Calculated properties

Task: estimate the rev-vdW-DF2//r2SCAN+rVV10 result for the reaction C3H9Si* + H2 → C3H10Si + H* at a full inhibitor layer of (diethylamino)trimethylsilane (bound by SiMe3(NEt2) + H* → SiC3H9* + C4H11N; 2.8 per nm²) on a-SiO2 slab with 4.1 surface OH per nm² (cell footprint 1.45 nm²) (remark: r2SCAN+rVV10 missed its lab check on layers' densities and losses; one patch of a glass that a learned potential made; the slab has a lower form).
Answer: E_a from the adsorbed state 2.42 eV, E_TS relative to the separated reactants 2.38 eV, ΔE_r for forming the adsorbed products from the non-interacting reactants 0.77 eV, ΔE, separated reactants → separated products 1.13 eV and desorption energy of the gaseous by-product 0.36 eV

Task: estimate the r2SCAN+rVV10 result for a free-standing (001) film of 6 cation layers cut from tetragonal (P42/nmc) ZrO2 (indexed on a 3.6 × 3.6 × 5.2 Å cell, with 2 NH3 taken up on each face per 26 Å² cell) (remark: not checked against measurements; the lowest empty level may be a vacuum state; it may have no barrier to the lower form; sensitive to the arrangement of H; only metastable; the k-mesh can miss a band edge).
Answer: electron affinity averaged over both surfaces 0.48 eV and calculated E_g (counting any surface states) 3.98 eV

Task: estimate the r2SCAN+rVV10 result for the reaction H* + H* → H2(g) (recombinative desorption) at two bonded surface atoms (Ga-H and N-H) on otherwise clean GaN(10-10), with one In atom in the nearest like top site that isn't bonded to the site (cell cross-section 1.32 nm² parallel to the surface).
Answer: zero-point vibrational energy correction to the barrier height -0.16 eV and ZPE correction to the reaction energy, with separated products as the final state -0.24 eV

Q: What does PBE0-D3(BJ)//ωB97X-D3(BJ) give for the gas-phase dissociative ionization e⁻ + BEtCl2 → BEtCl⁺ + Cl + 2 e⁻ (remark: not checked against measurements)?
A: The 0 K thermochemical threshold energy is 11.80 eV.

Task: estimate the PBEsol result for zb-GaN:Ge with Ge on 12.5% of cation sites and compensating cation vacancies on 4.17% (no applied stress, one SQS realization with cell contents Ga40Ge6N48) (remark: not checked against measurements).
Answer: total energy difference with respect to the wurtzite phase 16.0 meV per formula unit

Q: What does PBEsol + Landauer transport give for Sn at the Σ13(510)[001] symmetric tilt GB in bcc Mo (substitutional (Mo replaced), solute loading 1.32 atoms per nm²) (remark: the same calculation in r2SCAN missed its lab check on pure metals' clean boundaries; may not be converged)?
A: The ΔRA relative to the clean boundary is 0.193 fΩ m², the RA is 0.753 fΩ m², the 1 − T̄ (T̄ = mean electron transmission probability) is 48.9 % and the Landauer conductance per unit area is 0.6496 ×10¹⁵ S/m².

Task: estimate the TASK result for a vacant O site near the interface of SiO2 on Si3N4 (2.7 Å from interface 1 in a-SiO2, coordinated by 2 Si) (remark: one site in one model; the same calculation in HSE06 missed its lab check).
Answer: thermodynamic transition level ε(+2/+1) relative to the valence band maximum of amorphous Si3N4 0.28 eV, thermodynamic transition level ε(+1/0) relative to the valence band maximum of amorphous Si3N4 0.24 eV and thermodynamic transition level ε(0/-1) relative to the valence band maximum of amorphous Si3N4 3.51 eV

Q: What does r2SCAN+rVV10 give for pseudomorphic Ti on Re(0001) (remark: this method missed its lab check on wetting)?
A: The formation energy per atom of monolayer 1 relative to the unstrained bulk metal (negative = wetting) is -0.32 eV, the energy per atom to add ML 2, referenced to strain-free bulk metal is 0.11 eV, the energy per atom to add ML 3, referenced to strain-free bulk metal is 0.14 eV, the surface energy change Δγ at 1 ML, with the film metal referenced to its bulk is -0.78 J/m², the monolayer binding energy per adatom, relative to atoms in vacuum, for the first ML (> 0 if bound) is 5.19 eV and the energy of the substrate-capped first monolayer relative to the uncapped overlayer, per film atom is 0.06 eV.

Q: What does r2SCAN + T-matrix and Boltzmann transport give for iron on the silicon site in 4H-SiC (4H, Si(h) site, q = -1, 5 unpaired e⁻, no phonon–carrier scattering, defect density 1e20 cm⁻³, RTA at 300 K) (remark: this method missed its lab check on dopants that give free carriers; the defect's scattering is probably a little low; leaves out scattering by the defect's spin or reorientation)?
A: The phonon frequency at 50% cumulative lattice thermal conductivity is 3.1 THz and the phonon mean free path Λ corresponding to a normalized cumulative thermal conductivity of 50% is 1300 nm.

Q: What does HSE06 give for V_Si near SiO2/4H-SiC on the polar (0001) and (000-1) faces (5.8 Å into the 4H-SiC from interface 1, the Si face, (0001), of 4H-SiC against SiO2, at a site bonded to 4 C, Fermi level at the VBM of 4H-SiC, against Si) (remark: one site in one model; not checked against measurements)?
A: The E_form(q = -1) is 9.15 eV, the E_form(q = -2) is 11.48 eV and the E_form(q = -3) is 14.61 eV.

Task: estimate the r2SCAN-D4//ωB97X-D3(BJ) result for the ionizing collision of an electron with a free MoH2 molecule producing MoH + H⁺ + 2e (remark: not checked against measurements).
Answer: 0 K thermochemical threshold energy 15.98 eV

Q: What does r2SCAN with HSE06 band edges give for vanadium on the aluminum site in alpha-Al2O3 (remark: such peaks were too low in GaN; this method missed its lab check on levels)?
A: The vertical emission energy for radiative electron capture by the +1 state is 3.91 eV.

Task: estimate the HISS result for V_O near the a-Al2O3/a-In3GaZn2O8 interface (3.2 Å from interface 1 in a-Al2O3, coordinated by 3 Al) (remark: one site in one model; one charge is only metastable; the same calculation in HSE06 missed its lab check).
Answer: thermodynamic transition level ε(+1/0) relative to the valence band maximum of amorphous In3GaZn2O8 3.31 eV

Task: estimate the r2SCAN + defect scattering theory result for hydrogen displaced off-center from the copper lattice site in monoclinic CuAl in C2/m, monoclinic (Cu 2a site, β = 125°) (remark: not checked against measurements).
Answer: average residual resistivity per at.% over crystal directions, dilute limit 5.60 μΩ cm per at.%, dilute-limit defect resistivity per at.% for current along a 6.45 μΩ cm per at.%, residual resistivity increase per at.% of defects along [010], dilute limit 4.81 μΩ cm per at.% and c-axis residual resistivity per atomic percent in the dilute limit 5.51 μΩ cm per at.%

Task: estimate the r2SCAN+rVV10 result for the reaction Mo(cht)(CO)2* + H2 → MoH(CO)2(cht·H)* on amorphous Si3N4 (4.3 NH2/nm², 4.3 NH/nm²) after the reaction Mo(cht)(CO)3 → Mo(cht)(CO)2* + CO (cell footprint 1.16 nm²) (remark: not checked against measurements; its edge-sharing tetrahedra may be unusually reactive; one patch of a glass that a learned potential made; the slab has a lower form).
Answer: ΔE_r for forming the adsorbed products from the non-interacting reactants 0.37 eV

Task: estimate the r2SCAN+rVV10 result for the polar Pca2₁ phase of Hf0.5Zr0.5O2 with 6.25 cat.% Ga and 6.25 cat.% Ta (no applied stress, one quasirandom Hf14Zr14Ga2Ta2O64 supercell, single-domain homogeneous reversal by way of the T phase (P4_2/nmc)).
Answer: transition-state cell volume normalised by the number of cation sites 33.50 Å^3 and calculated E_g (at the transition state) 4.24 eV

Q: What does r2SCAN give for monoclinic (P21/c) HfO2 with In on 6.25% of the cation sites and Nb on 6.25% of the cation sites (stress-free, one quasi-random Hf28In2Nb2O64 cell) (remark: not checked against measurements)?
A: The average ion-clamped dielectric constant ε_∞ is 4.65.

Task: estimate the rev-vdW-DF2 result for CHCCH adsorbed on the Cu (111) facet.
Answer: shortest C–Cu bond length between adsorbate and surface 1.99 Å, C–H bond distance in the adsorbate 1.09 Å and d(C–C) in the adsorbate 1.34 Å

Task: estimate the r2SCAN-D4/SMD//B3LYP-D4 result for the SiF3-N(SiH3)2 + N(CH3)4⁺/OH⁻ reaction in water (Si–N cleavage, silicon nitride cluster model) (explicit solvation by 3 extra waters, 1 molar etchant in preassociated form, associative channel) (remark: this method missed its lab check; ωB97M-V's Si-N barriers are far below those from measured etch rates).
Answer: Gibbs free energy barrier at 25 °C (largest rise from the reactants or any preceding minimum) 70.6 kJ mol⁻¹ and decadic logarithm of the Eyring–Polanyi rate per bond in s⁻¹ at 25 °C with the pre-formed etchant complex at 1 mol dm⁻³ 0.4

Q: What does scalar-relativistic MP2 give for a free pair of neutral aluminum and lead atoms (lowest electronic state found, relative to the separated-atom limit) (remark: not checked against measurements)?
A: The interaction energy at a separation of 0.6 Å is 895.7 eV, the interaction energy at a separation of 0.7 Å is 542.7 eV, the interaction energy at a separation of 0.8 Å is 341.5 eV and the interaction energy at a separation of 0.9 Å is 215.1 eV.

Task: estimate the HSE06 result for a hydrogen interstitial in wurtzite GaN in P63mc, hexagonal (q = +1).
Answer: distance between H and its nearest N neighbour 1.01 Å, distance between H and its nearest Ga neighbour 1.93 Å and interatomic distance r between H and its 2nd–4th closest Ga atoms 2.39 Å

Q: What does optB88-vdW//rev-vdW-DF2 give for NaCl-type ScP (remark: not checked against measurements)?
A: The ΔG_f at T = 200 °C (harmonic, reference states: solid Sc, black P) is -1.589 eV atom⁻¹, the ΔG_f at T = 300 °C (harmonic, reference states: solid Sc, black P) is -1.584 eV atom⁻¹ and the ΔG_f at T = 400 °C (harmonic, reference states: solid Sc, black P) is -1.579 eV atom⁻¹.

Task: estimate the r2SCAN result for silicon on a ruthenium site at a coherent twin boundary (CTB) on (10-12) in hexagonal Ru in P63/mmc, hexagonal (remark: not checked against measurements; the reference site may not be converged).
Answer: segregation energy at the smaller site in the fault plane (negative = bound) -1.063 eV

Q: What does ωB97M-V//r2SCAN+rVV10 give for the reaction NH2* + butanal → N=C4H8* + H2O on AlN(0001) with 0.75 ML NH2 + 0.25 ML NH3 on the surface Al atoms (cell footprint 1.00 nm²) (remark: not checked against measurements; other bonds change too; the polar slab has an unscreened field)?
A: The ΔE_r for forming the adsorbed products from the non-interacting reactants is -0.13 eV, the ΔE, separated reactants → separated products is 0.13 eV and the desorption energy of the gaseous by-product is 0.26 eV.